Calculated properties

When Al2Se5 (#12) (-2% uniaxial deformation along [010]) is calculated with DD-r2SCANH, the theoretical E_g (direct) is 2.636 eV.
When Ta2Ru2NiCo3 (#12) is calculated with HSE06 hybrid DFT, the theoretical band gap is 0.0 eV.
When Mg4ZnCdS6 (#12) is calculated with HSE06 hybrid DFT, the theoretical band gap is 2.6 eV.
When ZrS3 (P21/m) (+0.75% uniaxial strain along [100]) is calculated with rev-vdW-DF2, the volume is 21 Å³/atom.